DFT results

r2SCAN predicts that a (112) slab of tetragonal La₃CrN₅ (I4/mcm) (terminated by a half layer of La over N, from the bulk band edges) has an ionization potential (IP) of 2.0 eV.